1. matlockite (PbClF): an optimally tuned hybrid (PBE-based, with a spin-orbit correction) theoretical band gap indirectness (E$_{dir}$ − E$_{g}$) from the optimally tuned hybrid 0.09 eV
2. Hg2AuTe2F (P21): an optimally tuned hybrid (PBE-based, with a spin-orbit correction) theoretical band gap indirectness (E$_{dir}$ − E$_{g}$) from the optimally tuned hybrid 0.00 eV